| Compound | System | Theory | Remark | Infrared band strength per cell for out-of-plane polarisation [km/mol] |
|---|---|---|---|---|
| α-cristobalite SiO2(101) with 4.9 single silanols per nm² | band of the skeletal bend at C bonded to O and Ru (mixed with the skeletal bend at Ru bonded to two C and three O; the higher in wavenumber of 2 such; 2 modes per cell) at the reacting site after the step O-Ru(C5H5)(CO)2* + H2O → O-Ru(OH)(CO)2* + CpH (earlier: RuCpEt(CO)2 binds at O-H and loses Et as C2H6), 1.6 nm² cell | PBEsol | not checked against measurements; the product may have lower forms | 1.4 |
| 2×1-reconstructed (100) face of silicon with one hydrogen atom chemisorbed on every dimer atom | band of the symmetric N-C stretch of CH2 bonded to C and N (mixed with the antisymmetric Hf-N stretch of N bonded to two C and Hf; skeletal bend at N bonded to two C and Hf; the lower in wavenumber of 2 such; one mode per cell) at the reacting site after the step Si-H* + Hf(NEt2)4 → Si-Hf(NEt2)3* + HNEt2, A_cell = 1.2 nm² | r2SCAN+rVV10 | not checked against measurements; the product may have lower forms | 1.6 |